Simulation summary

Compound  Space group  Theory  Result
RbPbSbBr2Cl4  C2  r²SCAN  formation energy -1.35 eV per atom
MgAg2SnS4  P-42m  rVV10  wavenumber of the lowest-lying optical phonon at the Brillouin zone centre (negative if imaginary) 21.03 1/cm